Computed values

Within HSE06@PBE, the (110) surface of tetragonal BaO2 [I4/mmm] (13.3 Å film) (remark: doubtful: the cell, or its vacuum, may be too small for this result) is found to have a calculated smallest direct gap of 3.851 eV.